First-principles data

According to DFT (r2SCAN), cleavage on the (110) plane of RuSi in Pm-3m (cut between atomic planes 2.06 Å apart, with Ru and Si outermost on both sides) has an unrelaxed separation energy at an opening displacement of 1.05 Å of 2.379 J/m^2, an unrelaxed separation energy at an opening displacement of 1.4 Å of 2.869 J/m^2, an unrelaxed separation energy at an opening displacement of 1.9 Å of 3.296 J/m^2, an unrelaxed separation energy at an opening displacement of 2.6 Å of 3.526 J/m^2, an unrelaxed separation energy at an opening displacement of 3.6 Å of 3.636 J/m^2 and an unrelaxed cleavage energy at full separation of 3.679 J/m^2.
At the DFT (PBEsol) level, cleavage through a sheet of interstitial H in the (0001) plane of Co in P63/mmc (4.78 H per nm² or 1 per 4 primitive cells of the plane, neutral cell, cut between atomic planes 1.98 Å apart) shows an unrelaxed separation energy at an opening displacement of 0.25 Å of 0.407 J/m^2, an unrelaxed separation energy at an opening displacement of 0.45 Å of 1.046 J/m^2, an unrelaxed separation energy at an opening displacement of 0.52 Å of 1.288 J/m^2, an unrelaxed separation energy at an opening displacement of 0.65 Å of 1.735 J/m^2, an unrelaxed separation energy at an opening displacement of 0.9 Å of 2.521 J/m^2 and an unrelaxed separation energy at an opening displacement of 1.4 Å of 3.627 J/m^2.